DFT results

## GaInAsSb in R3m, (11-20) facet, 6.6 Å thick film
DFT (PBE) results
mean distance to the nearest neighbour: 2.579 Å
distance between the film's outermost nuclei: 4.931 Å
shortest distance between two atoms: 2.451 Å

## PtSeTe in P3m1, (11-20) surface, 9.8 Å film
DFT (PBEsol) results
mean distance to the nearest neighbour: 2.496 Å
distance between the film's outermost nuclei: 7.504 Å
shortest distance between two atoms: 2.429 Å

## SnPbS2 in R-3m, (11-20) facet, 8.4 Å thick film
DFT (PBE) results
mean distance to the nearest neighbour: 2.681 Å
distance between the film's outermost nuclei: 6.650 Å
shortest distance between two atoms: 2.643 Å

## NaTl-type LiZn in Fd-3m, (111) surface, 14.0 Å film
DFT (PBEsol) results
mean distance to the nearest neighbour: 2.596 Å
distance between the film's outermost nuclei: 13.36 Å
shortest distance between two atoms: 2.533 Å